Computed values

a-Si3N4 with an areal density of 4.3 per nm² for NH2 and 4.3 per nm² for NH, bis(ethylcyclopentadienyl)ruthenium adsorbed on a full inhibitor layer of CF3COOH (bound by CF3COOH + NH2* → C2O2F3* + NH3; 3.4 per nm²), 1.16 nm² of surface per supercell / transition-state theory on rev-vdW-DF2//r2SCAN+rVV10 (remark: not checked against measurements; one patch of a glass that a learned potential made; the slab has a lower form; with estimated vibrations) / log10 of the rate constant of molecular desorption in s⁻¹ (150 °C) 12.7
a 4-atom Ni cluster on graphene, lowest form found, unreacted with the surface / PBEsol (remark: the same calculation in r2SCAN+rVV10 missed its lab check) / binding energy per atom against isolated adatoms (positive if bound) 1.04 eV / energy to detach one atom as an isolated adatom 2.00 eV / energy per atom relative to the bulk metal 2.32 eV / binding energy per atom against free atoms (positive if bound) 3.13 eV / energy to split into adsorbed clusters of 2 and 2 atoms 3.33 eV
amorphous In-Ga oxide (In:Ga = 2:1), O atom (bonded to 3 In; to 4 In without the defect; 3.70 Å from the defect) at an O vacancy (charge 0; the missing O was bonded to 1 In and 2 Ga; nearest metals In at 1.7 Å, Ga at 1.8 Å, Ga at 2.5 Å, Ga at 3.3 Å and In at 3.4 Å) / r2SCAN (remark: not checked against measurements; a learned potential made the glass; includes a lasting rearrangement of the glass; with the core hole its sign may differ) / initial-state O 1s binding-energy shift (relative to its element's mean in the defect-free film) -0.48 eV / initial-state O 1s binding-energy shift (relative to the same atom without the defect) -0.27 eV
gas-phase reaction AsCl2(hmds) → AsCl2 + hmds, hmds: bis(trimethylsilyl)amido / PBE0-D3(BJ) (remark: not checked against measurements) / bond dissociation enthalpy at 298 K 304.4 kJ/mol / reaction entropy at 298 K and 1 bar 221 J/(mol K)
germanium-I, B interstitial (B_i), under the most favourable growth conditions for the dopant, Δμ_B = -0.02 eV relative to the elemental phase / r2SCAN with HSE06 band edges (remark: an unsure finite-size correction; a lower state may be missing; the defect may not keep this charge in a larger cell; not checked against measurements) / formation energy with Fermi level at valence band top (charge -2) 6.04 eV
one Ag atom on free-standing monolayer h-BN with a single B vacancy whose 3 rim atoms are replaced by O, where the atom settles on the sheet / r2SCAN+rVV10 / Bader charge of Ag 0.02 e / Hirshfeld moment of Ag 0.83 μB / net spin moment 1 μB / shortest Ag-O distance 2.76 Å
interstitial N at the Σ3 (111)[1-10] symmetric tilt grain boundary in CsCl-type RuAl, 3.24 solute atoms per nm² / r2SCAN + Landauer transport (remark: this method missed its lab check on pure metals' clean boundaries; the solute hardly binds there; the solute's site lies off the boundary plane; the functionals differ widely on the added resistance; may not be converged) / specific resistance added to the clean boundary's -0.13 fΩ m² / specific resistance 1.37 fΩ m² / mean electron reflection probability 65.5 % / Landauer conductance per area 0.4784 ×10¹⁵ S/m²
O vacancy with added H near the amorphous SiO2/amorphous InGaZnO4 interface (model 2), 0.5 Å from interface 2 on the amorphous SiO2 side / HISS (remark: one site in one model; shallow levels aren't counted; the passivant doesn't stay bonded at the defect; its depth differs with its charge) / stable charge with the Fermi level at the VBM of amorphous InGaZnO4 3 e / stable charge with the Fermi level at the CBM of amorphous InGaZnO4 1 e
rutile titania (P4_2/mnm, tetragonal), H–H complex (H_i–H_i), charge 0, spin 1, about C1 symmetry, nucleus: Ti with 6 O at 1.99 to 2.04 Å, 5.46 Å from the atom with the most spin / HSE06 (remark: not checked against measurements) / quadrupole coupling eQVzz/h of ⁴⁷Ti 30.5 MHz / field-gradient asymmetry η 0.10
SiI2 adsorbed on Si-terminated C49-TiSi2(021) (axes a < c < b) / rev-vdW-DF2 (remark: this method missed its lab check on binding energies; an adsorbate has partly split; some starts fell apart, so it may be short-lived) / harmonic free energy of adsorption at 10 Pa (200 °C) -1.01 eV / harmonic free energy of adsorption at 10 Pa (300 °C) -0.74 eV / harmonic free energy of adsorption at 10 Pa (400 °C) -0.48 eV
organosilicate glass (SiCOH) with two methyl groups to three Si (modelled as Si27C18O45H54), reaction Si-O + NH3 → Si-NH2 + H-O of one molecule with one Si-O bond, at one 1.63 Å bond picked for a low transition state, with the attacked Si bonded to 4 O, and the leaving O to 2 Si at an angle of 126° to the bond, with the molecule beside it, before it reacts / r2SCAN+rVV10 (remark: the glass is a bond-switching model) / Bader charge of the attacked Si 3.26 e / Bader charge of the leaving O -1.64 e / Bader charge of the molecule's N -1.18 e / Bader charge of the transferred H 0.40 e
CH3C(a) → CH2C(a) + H(a) on the Si-terminated (110) face of Mo5Si3 / harmonic transition-state theory on rev-vdW-DF2 (remark: this method missed its lab check on barriers) / log10 of the forward rate constant in s⁻¹ (200 °C) 7.3 / log10 of the forward rate constant in s⁻¹ (300 °C) 8.2 / log10 of the forward rate constant in s⁻¹ (400 °C) 8.8 / log10 of the backward rate constant in s⁻¹ (300 °C, per site at unit coverages) 8.4
oxygen vacancy (V_O) in amorphous indium gallium zinc oxide with In:Ga:Zn = 1:1:2, independent structural model 7 with 162 atoms / HSE06 + transition-state theory with r2SCAN prefactors (remark: a learned potential made the glass; not checked against measurements; corrected for the glass's own relaxation) / log10 of the defect's diffusivity in cm²/s (at 100 °C, Fermi level at the conduction band minimum, with trapping at charge 0) -21.2 / log10 of the defect's diffusivity in cm²/s (at 200 °C, Fermi level at the conduction band minimum, with trapping at charge 0) -16.9 / log10 of the defect's diffusivity in cm²/s (at 300 °C, Fermi level at the conduction band minimum, with trapping at charge 0) -14.2 / log10 of the defect's diffusivity in cm²/s (at 400 °C, Fermi level at the conduction band minimum, with trapping at charge 0) -12.4
*N(CH3)3 → *CH3N(CH2)CH3 + *H on the Al/Sc-terminated Al3Sc(111) facet / harmonic transition-state theory on optB88-vdW//rev-vdW-DF2 (remark: the same calculation in rev-vdW-DF2 missed its lab check on barriers) / log10 of the forward rate constant in s⁻¹ (200 °C) 1.1 / log10 of the forward rate constant in s⁻¹ (300 °C) 3.2 / log10 of the forward rate constant in s⁻¹ (400 °C) 4.7 / log10 of the backward rate constant in s⁻¹ (300 °C, per site at unit coverages) 2.5 / log10 of the reaction probability per collision from the gas (300 °C) -4.4
9R metallic lithium (R-3m, rhombohedral), monocrystalline, zero surface specularity, mean over crystallographic orientations / PBEsol + a Boltzmann size-effect model (remark: not checked against measurements) / square-wire resistivity at 295 K (5 nm wide) 29.0 μΩ cm / square-wire resistivity at 295 K (10 nm wide) 19.4 μΩ cm / square-wire resistivity at 295 K (20 nm wide) 14.5 μΩ cm / square-wire resistivity at 295 K (50 nm wide) 11.7 μΩ cm
splitting of Ru(PF2)(PF3)* into co-products Ru(PF3)* and PF2* on the (0001) face of ruthenium / harmonic transition-state theory on rev-vdW-DF2 (remark: this method missed its lab check on barriers) / log10 of the forward rate constant in s⁻¹ (200 °C) 4.9 / log10 of the forward rate constant in s⁻¹ (300 °C) 6.3 / log10 of the forward rate constant in s⁻¹ (400 °C) 7.4
reaction Co(iPr-dad)2(g) + 2 SiH3N(CH3)2(g) → CoSi2(s) + 2 HN(CH3)2(g) + 10/3 CH3CCH(g) + 2 CH3CN(g) + C2H4(g) + 19/3 H2(g) + N2(g), iPr-dad: 1,4-diisopropyl-1,4-diazabutadiene / ωB97M(2) with measured sublimation enthalpies and rev-vdW-DF2's formation energy of the solid (remark: the same calculation in ωB97M-V missed its lab check) / reaction enthalpy at 298 K 7.84 eV
reaction Se(SiH3)Cl(g) + e⁻ → SeCl⁻(g) + SiH3(g) / r2SCAN-D4//ωB97X-D3(BJ) (remark: not checked against measurements) / thermochemical threshold energy at 0 K 0.51 eV
wurtzite AlN with B on 16.7% of the cation sites, (0001) film at -3% biaxial strain, one quasi-random Al40B8N48 cell / r2SCAN+rVV10 / mean Bader charge of Al 2.50 e / mean Bader charge of B 2.23 e / mean Bader charge of N -2.46 e
CCHCHC + O → CCHCC + OH reaction with all species adsorbed on Co(0001) / rev-vdW-DF2 / C-H distance in the transition state (breaking bond) 1.54 Å / H-O distance in the transition state (forming bond) 1.13 Å / magnitude of the transition state's imaginary frequency (rigid slab) 1008 cm-1 / net Bader charge on the adsorbate in the transition state -1.77 e / zero-point correction to the forward barrier -0.16 eV
transfer of one chlorine atom from adsorbed MoO(OH)Cl2 to the Mo/N-terminated β-Mo2N(001) surface to leave adsorbed MoO(OH)Cl / RPBE//rev-vdW-DF2 / activation barrier from the adsorbed reactant 0.56 eV
single tungsten adatom on a pseudomorphic tantalum monolayer on tungsten (110) / PBEsol (remark: the same calculation in r2SCAN+rVV10 missed its lab check on metal adatoms; the added element's arrangement is assumed) / adsorption energy from the free atom (negative if bound) -6.634 eV
rutile TiO2 with 1 Sn for Ti in 8 formula units, (110) film at +2% biaxial strain, space group Cm / HSE06 on r2SCAN+rVV10 geometries (remark: not checked against measurements) / computed band gap 3.56 eV
vanadium mononitride (P-6m2, hexagonal), vacancy-mediated migration of Ru, substituting for V, as a complex with a vacant V site / PBEsol on r2SCAN geometries (remark: not checked against measurements; activation energies built on it missed their lab check) / migration barrier (along [001]) 3.04 eV / upper bound on the migration barrier (in all three dimensions) 3.56 eV / top of the highest hop in which the guest moves (above the lowest guest-vacancy pair) 1.45 eV
Al(NMe2)3 adsorbed on fluorinated α-Al2O3(0001), with 15.3 bridging F per nm², undissociated, 0.73 molecules/nm² / r2SCAN+rVV10 / shortest nonbonded distance from adsorbate H to surface F 2.51 Å / largest change in C-H bond length on adsorption 0.011 Å
unsupported (01-12) slab of corundum-type α-Ga2O3 (space group R-3c) containing 3 cation layers, indexed with a = 5.0 Å, b = 5.0 Å, c = 13.4 Å, no adsorbates / r2SCAN+rVV10 (remark: not checked against measurements) / surface energy (mean of both faces) 1.91 J/m2 / energy relative to the bulk β (C2/m) phase 1055.0 meV per cation / energy of the crystal that it was cut from relative to the bulk β (C2/m) phase -1.3 meV per cation / magnitude of the difference between its faces' vacuum levels 1.39 eV
monoclinic (P21/c) Hf0.5Zr0.5O2 with Ce on 6.25% of the cation sites, clamped to the polar phase's (111) plane at 0% biaxial strain, in its own lowest orientation, one quasi-random Hf15Zr15Ce2O64 cell / HSE06 on r2SCAN+rVV10 geometries (remark: not checked against measurements; the monoclinic phase is strongly distorted) / energy relative to the polar Pca21 film 14.3 meV per formula unit
gas-phase reaction BClBr2⁻ → BBr2 + Cl⁻ / ωB97M-V//ωB97X-D3(BJ) (remark: not checked against measurements) / dissociation energy at 0 K 2.21 eV
α-cristobalite SiO2(101) with 2.4 OSiMe3 and 2.4 OH per nm², recoil ejection of CH3 from the surface, recoil: 5.055 eV to whole CH3, direction: outward normal, surface attachment: 1 C-Si bond, depth of group's C below highest atom: 1.00 Å, cell: 1.63 nm², temperature: 0 K, one trajectory / r2SCAN molecular dynamics / magnetic moment within the CH3's atomic spheres (at 108.26 fs) 0.45 μB
amorphous Ga-Zn oxide (Ga:Zn = 2:1), O atom (bonded to 3 Ga; 2.47 Å from the defect) at interstitial H (charge -1; as H on metal; nearest metals Ga at 1.6 Å, Ga at 1.9 Å, Ga at 2.6 Å, Zn at 2.7 Å and Zn at 3.2 Å) / r2SCAN (remark: such values missed their lab check; a learned potential made the glass; usually not the lowest form at this charge) / quadrupole coupling C_Q of ¹⁷O 5.54 MHz / field-gradient asymmetry η 0.45
free-standing 2H-MoS2 monolayer with Te at the S site / r2SCAN+rVV10 (remark: not checked against measurements) / formation energy when neutral (from solid Te and α-S) 1.13 eV
the aqueous oxidation of the Si-Ge bond of Si(GeH3)(OH)2-GeH3 (a cluster model of SiGe) by HOCl, 3 further explicit waters, etchant at 1 mol/L, multistep oxidation / LC-ωPBE-D3(BJ)/SMD//B3LYP-D4 (remark: this method missed its lab check; the change with temperature is unreliable; ωB97M-V's barriers for Ge and SiGe are far above those from measured etch rates) / log10 of the Eyring rate per bond in s⁻¹ (80 °C, 1 mol/L of etchant) -3.8